Computed values

Within r²SCAN+U+rVV10, K3Na3CrBr8 in C2/m, no. 12 is found to have a net magnetization of 0.10 T.
SrFeOsO6 in P312 was studied in r²SCAN+U, where its net magnetization equals 0.38 T and its spin polarization at the Fermi level equals -100 %.
FeTi3Sb2(PO4)6 in R3, no. 146 was studied in r²SCAN+U, where its net magnetization equals 0.14 T.
Ag3FeO4 in I-42m, no. 121 was studied in r²SCAN+U, where its net magnetization equals 0.30 T and its spin polarization at the Fermi level equals 99 %.
Within r2SCAN, LaCoSn3 in Cmmm, no. 65 is found to have a net magnetization of 0.086 T and a spin polarization at the Fermi level of -36 %.
Within r²SCAN+rVV10, CsAgUSe3 in Cmcm, no. 63 is found to have a net magnetization of 0.13 T.
Within r²SCAN+U, CrTiO4 in C2/m, no. 12 is found to have a net magnetization of 0.34 T.
InNb4Te4Se4 in R3m was studied in r²SCAN+rVV10, where its net magnetization equals 0.034 T.